First-principles data

## SnPt2Sb (#51)
r2SCAN results
states at the Fermi level: 0.43 per eV per atom

## Cs2NaBP2 (C2/m)
HSE06 results
theoretical band gap: 2.43 eV

## AuFeO4 (#109)
r²SCAN+U results
mean Bader charge (Fe): 1.98 e
mean Bader charge (Au): 1.75 e
mean Bader charge (O): -0.93 e

## CoKCs2F6 (#71)
HSE06 results
sizes of the largest moments within atomic spheres (Co): 3.22 μB
sizes of the largest moments within atomic spheres (F): 0.10 μB